DFT results

Q: What does r²SCAN give for AgLi3Se2 (space group Ibam)?
A: The net magnetization is 0.0 Bohr magnetons per atom.

Q: What does r²SCAN give for ScTiP (space group P4/nmm) (remark: the magnetic order is undecided)?
A: The net magnetization is 0.1 Bohr magnetons per atom.

Task: estimate the r²SCAN result for BBaNaO3 (space group C2/m).
Answer: net magnetization 0.0 Bohr magnetons per atom

Q: What does r²SCAN0 give for antifluorite magnesium germanide (space group Fm-3m)?
A: The net magnetization is 0.0 Bohr magnetons per atom.

Q: What does r²SCAN+rVV10 give for ScAsSe (space group P4/nmm)?
A: The net magnetization is 0.0 Bohr magnetons per atom.

Task: estimate the r²SCAN result for Cu2MgO2 (space group I41/amd).
Answer: net magnetization 0.0 Bohr magnetons per atom

Q: What does r²SCAN+U give for BaEr2NiO5 (space group Immm) (remark: 4f moments left out)?
A: The net magnetization is 0.0 Bohr magnetons per atom.

Q: What does r²SCAN give for TiNbB3 (space group Cmcm)?
A: The net magnetization is 0.0 Bohr magnetons per atom.

Q: What does r²SCAN+U give for Li3O10V5 (space group P1) (remark: the magnetic order is undecided)?
A: The net magnetization is 0.0 Bohr magnetons per atom.

Task: estimate the r²SCAN result for Ni2GaGe3 (space group P-4m2).
Answer: net magnetization 0.0 Bohr magnetons per atom

Task: estimate the revTPSS result for Ag2Pd (space group P-3m1).
Answer: net magnetization 0.0 Bohr magnetons per atom

Q: What does r²SCAN+U give for MgMnF5 (space group C2/c)?
A: The net magnetization is 0.0 Bohr magnetons per atom.